## cubic MgO [Fm-3m, #225], coherent twin on (111) whose composition plane is an anion layer, repeated every 29 Å
DFT (r2SCAN) results
remark: not checked against measurements
theoretical bandgap narrowing: 0.364 eV
VBM shift relative to the perfect crystal: 0.362 eV
CBM shift relative to the perfect crystal: -0.002 eV

## MoCl$_{4}$(a) → MoCl$_{3}$(a) + Cl(a) on the Mo(110) facet
harmonic transition-state theory on r2SCAN+rVV10//rev-vdW-DF2 results
remark: the same calculation in rev-vdW-DF2 missed its lab check on barriers; the barrier may be too low, as DFT didn't follow the whole path; it probably has a faster way to split
log₁₀ of the forward rate constant k$_{f}$ (s⁻¹) at 200 °C: 10.2
log₁₀ of the forward rate constant k$_{f}$ (s⁻¹) at 300 °C: 10.8
log₁₀ of the forward rate constant k$_{f}$ (s⁻¹) at 400 °C: 11.1
lg(k$_{rev}$/s⁻¹) at 300 °C, site-normalised, unit coverages: 13.1
log10 of the reaction probability per incident gas molecule at 300 °C: 0.0

## hydrogen interstitial near the heterointerface of an amorphous ZrO$_{2}$ film on amorphous SiO$_{2}$, 1.3 Å into the amorphous SiO2 from interface 1, bonded to 1 O at charge +1, bonded to 1 Si at charge -1
TASK results
remark: one site in one model; the H stays a proton, with its electrons on the stack's own atoms; its depth differs with its charge; the same calculation in HSE06 missed its lab check
disproportionation energy U_eff for 2 D^q → D^(q+1) + D^(q−1), q = 0: -3.70 eV

## vitreous Al$_{2}$O$_{3}$, one H2O molecule, at one cell's bottleneck, centred 1.7 Å from the nearest atom of the undisturbed glass, closest contact H to O 1.87 Å
transition-state theory on r2SCAN+rVV10 results
remark: not checked against measurements; a learned potential made the glass; may hold only below about 10^-6 Pa; for the intact gas, which may also react with the glass; the gas reacts beyond the saddle; a lower path may be missing; uncertain by an order of magnitude or more; a real film may be far more permeable
base-10 logarithm of the gas permeability of that cell in mol/(m·s·Pa) at 25 °C in the dilute limit: -51.8

## monoclinic InGaZnO$_{4}$ [P2/m, #10], (Al$_\text{Zn}$–Va$_\text{Zn}$) defect complex, Ga and Zn ordered in rows, charge 0, spin 1/2, about C1 symmetry, nucleus: Ga with 5 O at 1.87 to 2.17 Å, 1.9 Å from the atom with the most spin
hybrid DFT (HSE06) results
remark: this charge is never the stable one
e²qQ/h for ⁶⁹Ga: -11.6 MHz
η$_{EFG}$: 0.65
N↑ − N↓ in the atom's Voronoi cell: -0.009 electrons
PAW-sphere s spin population of the atom: -0.006 electrons
p-orbital spin population in the atom's PAW sphere: -0.010 electrons
d-projected spin magnetization within the atom's PAW sphere: 0.002 electrons

## O$_{2}$* dissociation to 2 O* on Rh(111) pre-covered with 6.0 O atoms/nm², 1.01 nm² cell
RPBE//rev-vdW-DF2 results
remark: any barrier to entering the layer is left out
apparent activation barrier, referenced to the gas-phase reactant: -0.02 eV

## non-crystalline Si$_{3}$N$_{4}$ with 4.3 surface NH$_{2}$ and 4.3 surface NH per square nanometer, reaction N-[C4H8O]* + HfCp2Me2 → N-Hf(C5H5)2Me* + [C4H8O]Me* (HfCp2Me2 = bis(cyclopentadienyl)dimethylhafnium) at a full inhibitor layer of butanal (bound by butanal → C4H8O*; 0.9 per nm²), 1.16 nm² cell, gas at 10 Pa
transition-state theory on ωB97M-V//r2SCAN+rVV10 results
remark: not checked against measurements; a structure isn't fully relaxed; from a constrained structure, not a true saddle; its edge-sharing tetrahedra may be unusually reactive; one patch of a glass that a learned potential made; the final products' energy is unknown; the slab has a lower form; with estimated vibrations
log10 of the site-normalised net rate (s⁻¹) at 150 °C, parallel reactions not considered: -49.0
log10 of the site-normalised net rate (s⁻¹) at 250 °C, parallel reactions not considered: -40.2
log10 of the site-normalised net rate (s⁻¹) at 350 °C, parallel reactions not considered: -34.3

## amorphous In-Ga-Zn oxide (In:Ga:Zn = 1:3:2), O atom (bonded to 1 In, 1 Ga and 2 Zn; 3.90 Å from the defect) at an O vacancy (charge +2; the missing O was bonded to 2 In and 1 Zn; nearest metals In at 2.2 Å, In at 2.5 Å, Zn at 2.7 Å, Ga at 3.4 Å and Ga at 3.5 Å)
DFT (r2SCAN) results
remark: such values missed their lab check; a learned potential made the glass; includes a lasting rearrangement of the glass
¹⁷O quadrupole coupling C_Q (eQV_zz/h): -2.40 MHz
quadrupolar asymmetry: 0.75

## Al$_{0.75}$Sc$_{0.25}$N:As (wurtzite, 4.17% of anion sites substituted), stress-free, one quasi-random Al36Sc12N46As2 cell
r2SCAN+rVV10 results
(Z*$_{11}$ + Z*$_{22}$)/2 of As, mean, with axis 3 along c: -1.85 e
mean Z*$_{33}$ of As (3 ∥ c): -2.42 e

## [In(C$_{4}$H$_{3}$O$_{4}$)(OH)(H$_{2}$O)$_{4}$]+ (solvent: water), octahedral, singlet, ligand bound by 1 carboxyl O, protonated at carboxyl O; ligand, in any protonation state: maleate
ωB97M-V/SMD//B3LYP-D4 with no outer waters results
IAO-derived charge on the indium atom: 1.62 e
intrinsic atomic orbital charge on the maleate ligand: -0.55 e
average H2O ligand charge (IAO): 0.13 e
sum of IAO atomic charges over the OH ligand: -0.60 e
IAO charge on the most positive H: 0.440 e

## reaction RuH$_{2}$(CO)$_{2}$(g) + e⁻ → RuH$_{2}$(CO)⁻(g) + CO⁺(g) + e⁻
r2SCAN-D4//ωB97X-D3(BJ) results
remark: not checked against measurements
thermochemical threshold E$_{th}$(0 K): 14.71 eV

## amorphous InZnO_x (In/Zn = 1/2), Zn atom (bonded to 4 O; 4.00 Å from the defect) at interstitial H (charge -1; as H on metal; nearest metals In at 1.9 Å, In at 1.9 Å, In at 3.1 Å, Zn at 3.1 Å and Zn at 3.2 Å)
DFT (r2SCAN) results
remark: such values missed their lab check; a learned potential made the glass; usually not the lowest form at this charge
⁶⁷Zn quadrupole coupling constant (C_Q): -15.2 MHz
quadrupolar asymmetry: 0.26

## Rh-for-Ti substitution in amorphous Ti$_{42}$Si$_{8}$N$_{50}$, mean over sites
PBEsol on r2SCAN geometries results
remark: not checked against measurements; a learned potential made the glass; some hops don't start from their lowest state; sites were chosen for an easy hop of the host's atom
vacancy-mediated migration barrier into an adjacent Ti vacancy: 1.02 eV

## pristine Cu(111), butylamine adsorbed, 0.88 nm² cell
RPBE//r2SCAN+rVV10 results
remark: not checked against measurements
molecular E$_{ads}$, negative for exothermic adsorption: 0.07 eV

## bare Ru(0001), reaction PC4H11O3* + PC4H10O3* → P2C8H19O5* + H2O* at a full inhibitor layer of butylphosphonic acid (bound by BuPO3H2 → PC4H10O3* + ½ H2; 5.7 per nm²), 1.57 nm² cell
transition-state theory on optB88-vdW//r2SCAN+rVV10 results
remark: r2SCAN+rVV10 missed its lab check on layers' densities and losses; a lower path may exist; faster ways of decomposing weren't searched; other bonds change too; the product can fall back, so it assumes a further step that takes 1 s; the products may lie far above their lowest places
log10 of the site-normalised net rate (s⁻¹) at 150 °C, parallel reactions not considered: -12.7
log10 of the site-normalised net rate (s⁻¹) at 250 °C, parallel reactions not considered: -10.2
log10 of the site-normalised net rate (s⁻¹) at 350 °C, parallel reactions not considered: -8.5
log10 of the site-normalised net rate (s⁻¹) at 450 °C, parallel reactions not considered: -7.3

## aqueous protolysis reaction [Ru(C$_{6}$H$_{5}$N$_{3}$)(H$_{2}$O)$_{5}$]³⁺ ⇄ [Ru(C$_{6}$H$_{5}$N$_{3}$)(OH)(H$_{2}$O)$_{4}$]²⁺ + H⁺, ligand, in any protonation state: benzotriazole
LC-ωPBE-D3(BJ)/SMD//B3LYP-D4 with no outer waters and a literature proton hydration energy results
remark: the same calculation in ωB97M-V/SMD missed its lab check; the method's mean absolute error on like measurements is 4.1 log units
−log K$_{a}$ at 25 °C: -5.0